Calculated properties

formula & system & method & remark & result \\
\hline
Si–C bond hydrolysis of the low-k SiCOH model cluster Si(OH)F$_{2}$-CH$_{3}$ in liquid water & in neat water with 3 additional explicit waters, associative route & ωB97M-V/SMD//B3LYP-D4 & this method missed its lab check & electronic energy of the reactant complex relative to the isolated reactants -27.3 kJ mol⁻¹; E$_{el}$(TS1, Si-O formation) − E$_{el}$(separated reactants) -4.0 kJ mol⁻¹; relative electronic energy of the adduct intermediate (separated reactants set to zero) -16.6 kJ mol⁻¹; electronic energy of TS2 (Si–C bond cleavage and 2 H transfers) relative to separated reactants 118.9 kJ mol⁻¹; product complex (PC) electronic energy relative to infinitely separated reactants -107.2 kJ mol⁻¹ \\
the aqueous cleavage of the Si-O bond of Si(OH)2-O in the ring Si(OH)2O(SiH2O) (a cluster model of strained SiO2) by HF2⁻ & 3 further explicit waters, etchant at 1 mol/L, associative path & ωB97M-V/SMD//B3LYP-D4 & this method missed its lab check & electronic energy of the reactant complex relative to the isolated reactants -58.4 kJ mol⁻¹; ΔE$_{elec}$ of TS1 (Si–F formation, H transfer) vs. separated reactants -47.9 kJ mol⁻¹; relative electronic energy of the adduct intermediate (separated reactants set to zero) -99.0 kJ mol⁻¹; electronic energy of TS2 (Si-O bond cleavage and H transfer) relative to the separated reactants -97.9 kJ mol⁻¹; product complex (PC) electronic energy relative to infinitely separated reactants -170.2 kJ mol⁻¹ \\
the aqueous cleavage of the Si-N bond of Si(NH2)F2-NHSiH3 (a cluster model of silicon nitride) by HF2⁻ & 3 further explicit waters, etchant at 1 mol/L, associative path & ωB97M-V/SMD//B3LYP-D4 & this method missed its lab check & electronic energy of the reactant complex relative to the isolated reactants -33.1 kJ mol⁻¹; ΔE$_{elec}$ of TS1 (Si–F formation, H transfer) vs. separated reactants -30.3 kJ mol⁻¹; electronic energy ΔE of the first intermediate (an adduct) with the separated reactants as zero -73.5 kJ mol⁻¹; ΔE(TS2, 2 H transfers) relative to separated reactants -43.2 kJ mol⁻¹; electronic energy of the second intermediate (adduct) relative to the isolated reactants -82.9 kJ mol⁻¹; product complex (PC) electronic energy relative to infinitely separated reactants -173.3 kJ mol⁻¹ \\
aqueous cleavage of the B-N bond of B(OH)2-NHB(NH2)2 (a cluster model of boron nitride) by F⁻ & plus 3 explicit H2O, etchant conc. 1 M, proceeding associatively & ωB97M-V/SMD//B3LYP-D4 & this method missed its lab check & electronic energy of the reactant complex relative to the isolated reactants -47.2 kJ mol⁻¹; E$_{el}$(TS1, B-F formation) − E$_{el}$(separated reactants) -14.5 kJ mol⁻¹; electronic energy ΔE of the first intermediate (an adduct) with the separated reactants as zero -27.2 kJ mol⁻¹; electronic energy change from the isolated reactants to transition state 2 (hydrogen transfer) 4.0 kJ mol⁻¹; electronic energy of the second intermediate (adduct) relative to the isolated reactants -8.1 kJ mol⁻¹; electronic energy of the third transition state (hydrogen transfer) with respect to the separated reactants 4.5 kJ mol⁻¹ \\
cleavage of the Si–O bond by aqueous HF$_{2}$⁻ in the SiF$_{3}$-OSiF$_{3}$ cluster model of SiO$_{2}$ & plus 3 explicit H2O, etchant conc. 1 M, proceeding associatively & ωB97M-V/SMD//B3LYP-D4 & this method missed its lab check & electronic energy of the reactant complex relative to the isolated reactants -44.0 kJ mol⁻¹; electronic energy ΔE of the first intermediate (an adduct) with the separated reactants as zero -93.3 kJ mol⁻¹; electronic energy of the second transition state relative to the separated reactants (Si-F forms and 4 H transfers) -69.4 kJ/mol; electronic energy of the second intermediate (adduct) relative to the isolated reactants -130.0 kJ mol⁻¹; third-step (Si–O bond scission) transition-state electronic energy relative to the reactants at infinite separation -95.1 kJ mol⁻¹; electronic energy ΔE of the third reaction intermediate (adduct) measured from the separated reactants -105.4 kJ mol⁻¹ \\
aqueous-phase rupture of the Si–O linkage by the H$_{2}$PO$_{4}$⁻ ion in a silylated oxide or low-permittivity film modeled as the cluster Si(CH$_{3}$)$_{3}$-OSi(OH)$_{3}$ & with 3 extra water molecules treated explicitly, 1 mol L⁻¹ etchant, direct pathway involving no adduct & ωB97M-V/SMD//B3LYP-D4 & this method missed its lab check & electronic energy of the reactant complex relative to the isolated reactants -62.9 kJ mol⁻¹; electronic energy of the transition state relative to the separated reactants (Si-O forms and Si-O breaks) 50.4 kJ/mol; product complex (PC) electronic energy relative to infinitely separated reactants -58.5 kJ mol⁻¹ \\
the aqueous cleavage of the Si-B bond of SiH2(OH)-BH3⁻ (a cluster model of boron-doped silicon) by OH⁻ & 3 further explicit waters, etchant at 1 mol/L, direct path with no adduct & ωB97M-V/SMD//B3LYP-D4 & this method missed its lab check; continuum solvation is poor at so high a charge & electronic energy of the reactant complex relative to the isolated reactants -40.7 kJ mol⁻¹; electronic energy of the first transition state relative to the separated reactants (H transfer) 95.3 kJ/mol; electronic energy of the intermediate relative to the separated reactants (with the bond whole) 7.3 kJ/mol; electronic energy of the second transition state relative to the separated reactants (Si-O forms, Si-B breaks and H transfer) 21.3 kJ/mol; product complex (PC) electronic energy relative to infinitely separated reactants -161.8 kJ mol⁻¹ \\
aqueous cleavage of the Si-O bond of Si(OPO(OH)2)(OSiH3)2-OSiH3 (a cluster model of SiO2) by HF2⁻ & plus 3 explicit H2O, etchant conc. 1 M, proceeding associatively & ωB97M-V/SMD//B3LYP-D4 & this method missed its lab check & electronic energy of the reactant complex relative to the isolated reactants -82.9 kJ mol⁻¹; ΔE$_{elec}$ of TS1 (Si–F formation, H transfer) vs. separated reactants -62.8 kJ mol⁻¹; electronic energy ΔE of the first intermediate (an adduct) with the separated reactants as zero -88.1 kJ mol⁻¹; ΔE(TS2, 2 H transfers) relative to separated reactants -66.3 kJ mol⁻¹; electronic energy of the second intermediate (adduct) relative to the isolated reactants -71.4 kJ mol⁻¹; third-step (Si–O bond scission) transition-state electronic energy relative to the reactants at infinite separation -71.4 kJ mol⁻¹ \\
the aqueous cleavage of the Si-F bond of Si(OH)3-F by water (helped by F⁻) & 3 further explicit waters, etchant at 1 mol/L, associative path & ωB97M-V/SMD//B3LYP-D4 & this method missed its lab check & electronic energy of the reactant complex relative to the isolated reactants -68.3 kJ mol⁻¹; E$_{el}$(TS1, Si-O formation) − E$_{el}$(separated reactants) -40.4 kJ mol⁻¹; electronic energy ΔE of the first intermediate (an adduct) with the separated reactants as zero -47.2 kJ mol⁻¹; electronic energy of the second intermediate (adduct) relative to the isolated reactants -38.2 kJ mol⁻¹; electronic energy change from the separated reactants to the third transition state, in which the Si–F bond is cleaved and H is transferred -11.2 kJ mol⁻¹; product complex (PC) electronic energy relative to infinitely separated reactants -45.1 kJ mol⁻¹ \\
Si–Si bond oxidation in Si(OH)$_{3}$-SiH$_{3}$ (Si cluster model) by aqueous HO$_{2}$⁻ & 4 more waters included explicitly, 1 mol dm⁻³ etchant, oxidation proceeds stepwise & ωB97M-V/SMD//B3LYP-D4 & this method missed its lab check & electronic energy of the reactant complex relative to the isolated reactants -79.1 kJ mol⁻¹; E$_{el}$(TS1, Si-O formation) − E$_{el}$(separated reactants) -43.9 kJ mol⁻¹; relative electronic energy of the adduct intermediate (separated reactants set to zero) -71.9 kJ mol⁻¹; electronic energy of the second transition state relative to the separated reactants (Si-O forms, Si-Si breaks, O-O breaks and H transfer) -38.0 kJ/mol; product complex (PC) electronic energy relative to infinitely separated reactants -625.3 kJ mol⁻¹ \\
Ge-Ge bond-breaking step in germanium etching by aqueous F⁻ (cluster model GeH$_{2}$(OH)-GeH$_{3}$) & plus 3 explicit H2O, etchant conc. 1 M, proceeding associatively & ωB97M-V/SMD//B3LYP-D4 & this method missed its lab check & electronic energy of the reactant complex relative to the isolated reactants -39.2 kJ mol⁻¹; electronic energy ΔE of the first intermediate (an adduct) with the separated reactants as zero -21.9 kJ mol⁻¹; electronic energy of TS2 (Ge–Ge bond cleavage) relative to separated reactants 47.6 kJ mol⁻¹; electronic energy of the second intermediate (bond cleaved, new group on the central atom) relative to the separated reactants 48.5 kJ mol⁻¹; electronic energy of the third intermediate relative to the separated reactants (with the bond broken and a new group on the center) 44.5 kJ/mol; relative electronic energy of the H-transfer transition state TS4 (separated reactants as zero) 74.4 kJ mol⁻¹ \\
oxidation of Si(SiH$_{3}$)F$_{2}$-SiH$_{3}$ (a cluster analogue of silicon) at its Si-Si linkage by H$_{2}$O$_{2}$ plus NH$_{3}$ in aqueous media & 3 additional explicit water molecules, 1 M preassociated etchant, stepwise oxidation & ωB97M-V/SMD//B3LYP-D4 & this method missed its lab check & electronic energy of the reactant complex relative to the isolated reactants -33.8 kJ mol⁻¹; ΔE$_{elec}$ of TS1 (Si–O formation, H transfer) vs. separated reactants -33.1 kJ mol⁻¹; relative electronic energy of the adduct intermediate (separated reactants set to zero) -81.9 kJ mol⁻¹; electronic energy of the second transition state relative to the separated reactants (Si-O forms, Si-Si breaks and O-O breaks) -42.8 kJ/mol; product complex (PC) electronic energy relative to infinitely separated reactants -645.7 kJ mol⁻¹ \\
Si(OSiH$_{3}$)$_{3}$-H + NH$_{3}$(aq) (Si–H cleavage, Si native oxide cluster model) & plus 3 explicit H2O, etchant conc. 1 M, proceeding associatively & ωB97M-V/SMD//B3LYP-D4 & this method missed its lab check & electronic energy of the reactant complex relative to the isolated reactants -26.0 kJ mol⁻¹; electronic energy of the first transition state relative to the separated reactants (Si-N forms and Si-O forms) 19.4 kJ/mol; relative electronic energy of the adduct intermediate (separated reactants set to zero) -21.4 kJ mol⁻¹; electronic energy of the second transition state relative to the separated reactants (Si-H breaks and 3 H transfers) 51.9 kJ/mol; product complex (PC) electronic energy relative to infinitely separated reactants -98.9 kJ mol⁻¹ \\
the aqueous cleavage of the Si-O bond of Si(CH3)(OH)2-OH (a cluster model of a low-k organosilicate) by HF with H3O⁺ & 3 further explicit waters, etchant at 1 mol/L, its parts already together, associative path & ωB97M-V/SMD//B3LYP-D4 & this method missed its lab check & electronic energy of the reactant complex relative to the isolated reactants -45.4 kJ mol⁻¹; E$_{elec}$ rel. to isolated reactants (TS1, Si-F formation, 3 × H transfer) -3.8 kJ mol⁻¹; electronic energy ΔE of the first intermediate (an adduct) with the separated reactants as zero -55.2 kJ mol⁻¹; electronic energy of the second intermediate (adduct) relative to the isolated reactants -54.6 kJ mol⁻¹; electronic energy of the second saddle point (Si-O breaking) relative to the separated-reactant asymptote -51.9 kJ mol⁻¹; product complex (PC) electronic energy relative to infinitely separated reactants -79.8 kJ mol⁻¹ \\
acid hydrolysis of the Si–Cl bond in Si(SiH$_{3}$)$_{3}$–Cl (a cluster model of halogen-etched silicon) by H$_{3}$O⁺ in aqueous solution & plus 3 explicit H2O, etchant conc. 1 M, proceeding associatively & ωB97M-V/SMD//B3LYP-D4 & this method missed its lab check; probably too high, as the hydronium must stay beside the bond & electronic energy of the reactant complex relative to the isolated reactants -22.7 kJ mol⁻¹; E$_{el}$(TS1, Si-O formation) − E$_{el}$(separated reactants) -11.9 kJ mol⁻¹; relative electronic energy of the adduct intermediate (separated reactants set to zero) -13.4 kJ mol⁻¹; electronic energy of TS2 (Si-Cl bond cleavage and H transfer) relative to the separated reactants 10.3 kJ mol⁻¹; product complex (PC) electronic energy relative to infinitely separated reactants -3.9 kJ mol⁻¹ \\
the aqueous oxidation of the Si-Si bond of SiF-Si at a corner of a ten-atom cage cut from silicon and capped with H, as on a (111) face (a cluster model of silicon) by peracetic acid & 3 further explicit waters, etchant at 1 mol/L, multistep oxidation & ωB97M-V/SMD//B3LYP-D4 & this method missed its lab check & electronic energy of the reactant complex relative to the isolated reactants -34.4 kJ mol⁻¹; ΔE$_{elec}$ of TS1 (Si–O formation, H transfer) vs. separated reactants 9.8 kJ mol⁻¹; relative electronic energy of the adduct intermediate (separated reactants set to zero) 6.7 kJ mol⁻¹; electronic energy of the second transition state relative to the separated reactants (Si-O forms, Si-Si breaks, O-O breaks and H transfer) 29.7 kJ/mol; product complex (PC) electronic energy relative to infinitely separated reactants -539.5 kJ mol⁻¹ \\
the aqueous cleavage of the Si-N bond of Si(OSi(OH)3)(OH)2-NHSiH3 (a cluster model of nitride with silica on it) by water (helped by H3PO4) & 3 further explicit waters, etchant at 1 mol/L, associative path & ωB97M-V/SMD//B3LYP-D4 & this method missed its lab check & electronic energy of the reactant complex relative to the isolated reactants -70.2 kJ mol⁻¹; E$_{el}$(TS1, Si-O formation) − E$_{el}$(separated reactants) -51.5 kJ mol⁻¹; relative electronic energy of the adduct intermediate (separated reactants set to zero) -68.8 kJ mol⁻¹; electronic energy of TS2 (Si-N bond cleavage and H transfer) relative to the separated reactants -46.2 kJ mol⁻¹; product complex (PC) electronic energy relative to infinitely separated reactants -118.0 kJ mol⁻¹ \\
the aqueous cleavage of the Zn-O bond of Zn(OH)(H2O)2-OGa(OH)2(H2O) (a cluster model of an oxide of In, Ga, Zn or Sn, such as IGZO or ITO) by HF2⁻ & 3 further explicit waters, etchant at 1 mol/L, a path on which the metal first binds the new group & ωB97M-V/SMD//B3LYP-D4 & this method missed its lab check; includes the metal's uptake of water; the metal may hold too few waters; forms with a further bridge, which can be much lower, were left out & electronic energy of the reactant complex relative to the isolated reactants -99.0 kJ mol⁻¹; E$_{el}$(TS1, Zn-F formation) − E$_{el}$(separated reactants) -86.0 kJ mol⁻¹; ΔE$_{elec}$(separated reactants → IM1, bond unbroken, new metal-bound group other than H2O) -103.3 kJ mol⁻¹; E$_{el}$(TS2, Zn–F forming) − E$_{el}$(separated reactants) -94.3 kJ mol⁻¹; relative electronic energy of intermediate 2 with the bond uncleaved and a new ligand other than water at the metal center (separated reactants = 0) -95.5 kJ mol⁻¹; third-step (Zn–O bond scission) transition-state electronic energy relative to the reactants at infinite separation -83.4 kJ mol⁻¹ \\
SiCl$_{3}$-Cl + H$_{3}$O⁺(aq) (acid hydrolysis, Si–Cl cleavage) & plus 3 explicit H2O, etchant conc. 1 M, proceeding associatively & ωB97M-V/SMD//B3LYP-D4 & this method missed its lab check; probably too high, as the hydronium must stay beside the bond & electronic energy of the reactant complex relative to the isolated reactants -11.8 kJ mol⁻¹; E$_{el}$(TS1, Si-O formation) − E$_{el}$(separated reactants) 8.6 kJ mol⁻¹; relative electronic energy of the adduct intermediate (separated reactants set to zero) -7.0 kJ mol⁻¹; electronic energy of TS2 (Si–Cl bond cleavage and 2 H transfers) relative to separated reactants 19.3 kJ mol⁻¹; product complex (PC) electronic energy relative to infinitely separated reactants -37.8 kJ mol⁻¹ \\
cleavage of the Ge–Sn bond by aqueous HF$_{2}$⁻ in the GeH$_{3}$-SnH$_{3}$ cluster model of GeSn & with 3 extra water molecules treated explicitly, 1 mol L⁻¹ etchant, direct pathway involving no adduct & ωB97M-V/SMD//B3LYP-D4 & this method missed its lab check & electronic energy of the reactant complex relative to the isolated reactants -19.9 kJ mol⁻¹; electronic energy of the first intermediate relative to the separated reactants (with the bond broken and a new group on the center) 57.2 kJ/mol; electronic energy of the second intermediate (bond cleaved, new group on the central atom) relative to the separated reactants 61.5 kJ mol⁻¹; electronic energy of the third transition state (hydrogen transfer) with respect to the separated reactants 81.3 kJ mol⁻¹; product complex (PC) electronic energy relative to infinitely separated reactants -10.0 kJ mol⁻¹ \\
aqueous In(OH)$_{2}$(H$_{2}$O)-OIn(OH)$_{2}$(H$_{2}$O) + NH$_{3}$ reaction (In–O cleavage, In$_{2}$O$_{3}$ cluster model) & 3 extra explicit H2O, [etchant] = 1 M, incoming ligand coordinates to the metal first & ωB97M-V/SMD//B3LYP-D4 & this method missed its lab check; includes the metal's uptake of water; the metal may hold too few waters; forms with a further bridge, which can be much lower, were left out & electronic energy of the reactant complex relative to the isolated reactants -115.0 kJ mol⁻¹; E$_{el}$(TS1, In-N formation) − E$_{el}$(separated reactants) -89.0 kJ mol⁻¹; ΔE$_{el}$ of the intermediate vs. separated reactants (scissile bond intact, new non-aqua ligand on the metal) -145.7 kJ mol⁻¹; electronic energy of the second saddle point (In-O breaking) relative to the separated-reactant asymptote -106.4 kJ mol⁻¹; product complex (PC) electronic energy relative to infinitely separated reactants -110.5 kJ mol⁻¹ \\
aqueous cleavage of the Si-N bond of Si(NH2)3-NHSiH3 (a cluster model of silicon nitride) by HO2⁻ (keeping its O-O bond) & plus 3 explicit H2O, etchant conc. 1 M, proceeding associatively & ωB97M-V/SMD//B3LYP-D4 & this method missed its lab check & electronic energy of the reactant complex relative to the isolated reactants -43.0 kJ mol⁻¹; E$_{el}$(TS1, Si-O formation) − E$_{el}$(separated reactants) -21.6 kJ mol⁻¹; electronic energy ΔE of the first intermediate (an adduct) with the separated reactants as zero -41.5 kJ mol⁻¹; electronic energy change from the isolated reactants to transition state 2 (hydrogen transfer) -4.7 kJ mol⁻¹; electronic energy of the second intermediate (adduct) relative to the isolated reactants -15.1 kJ mol⁻¹; electronic energy change from the separated reactants to the third transition state, in which the Si–N bond is cleaved and H is transferred -10.2 kJ mol⁻¹ \\
Si–N scission reaction between F⁻ and a water-solvated silicon nitride cluster (Si(NHSiH$_{3}$)(OH)$_{2}$-NHSiH$_{3}$) & plus 3 explicit H2O, etchant conc. 1 M, proceeding associatively & ωB97M-V/SMD//B3LYP-D4 & this method missed its lab check & electronic energy of the reactant complex relative to the isolated reactants -60.0 kJ mol⁻¹; E$_{el}$(TS1, Si-F formation) − E$_{el}$(separated reactants) -36.2 kJ mol⁻¹; electronic energy ΔE of the first intermediate (an adduct) with the separated reactants as zero -59.7 kJ mol⁻¹; electronic energy change from the isolated reactants to transition state 2 (hydrogen transfer) -16.2 kJ mol⁻¹; electronic energy of the second intermediate (adduct) relative to the isolated reactants -22.8 kJ mol⁻¹; electronic energy change from the separated reactants to the third transition state, in which the Si–N bond is cleaved and H is transferred -12.7 kJ mol⁻¹ \\
Si–N bond-breaking reaction of Si(NHSiH$_{3}$)$_{2}$(OH)-NHSiH$_{3}$ (a cluster representing silicon nitride) with HF and acetic acid in water & associative reaction path, 1 M etchant as a preformed complex, 3 added explicit waters & ωB97M-V/SMD//B3LYP-D4 & this method missed its lab check & electronic energy of the reactant complex relative to the isolated reactants -45.5 kJ mol⁻¹; E$_{el}$(TS1, Si-F formation) − E$_{el}$(separated reactants) -39.5 kJ mol⁻¹; relative electronic energy of the adduct intermediate (separated reactants set to zero) -87.3 kJ mol⁻¹; electronic energy of the second saddle point (Si-N breaking) relative to the separated-reactant asymptote -81.2 kJ mol⁻¹; product complex (PC) electronic energy relative to infinitely separated reactants -98.2 kJ mol⁻¹ \\